Formula, Space group, Method, Remark, Result
Y4P3Bi, Pm-3m, DFT-PBEsol, -, cell volume per atom 24 Å³/atom
Pb₂PtO₂F₂, I4/mmm, SevenNet-l3i5 (machine-learned potential), without LO-TO splitting, highest optical phonon frequency at Γ 554 cm⁻¹
xenon tetrafluoride (XeF₄), I4/m, rVV10, -, lowest optical phonon frequency at Γ (imaginary shown as negative) 133.1 cm⁻¹
MgCd2Sc6Al3, C2/m, MACE-MPA-0 (machine-learned potential), without LO-TO splitting, highest optical phonon frequency at Γ 279 cm⁻¹